When holes in the valence band of SrGaAlS4 in No. 125 is calculated with r²SCAN+SOC, the highest power factor normalised by the relaxation time at room temperature is 21 ×10¹⁰ W/(m K² s), the highest power factor normalised by the relaxation time at 600 K is 38 ×10¹⁰ W/(m K² s) and the highest power factor normalised by the relaxation time at 900 K is 49 ×10¹⁰ W/(m K² s).
We ran r²SCAN+SOC on holes in Cu2ZnSnSeS3 in P1 (remark: The undoped crystal's own electrons and holes change the coefficient by 10 μV/K or more up to 10¹⁹ per cm³ at 600 K and up to 10¹⁹ at 900 K, and the second set's often at heavier doping and lower temperature too. Those values, of which some even have their sign reversed, hang on the gap, and on giving electrons and holes the same relaxation time. r2SCAN usually makes a gap too narrow. HSE06 gives these bands a gap of 1.16 eV) and found that its highest power factor normalised by the relaxation time at room temperature is 16 ×10¹⁰ W/(m K² s), its highest power factor normalised by the relaxation time at 600 K is 44 ×10¹⁰ W/(m K² s) and its highest power factor normalised by the relaxation time at 900 K is 68 ×10¹⁰ W/(m K² s).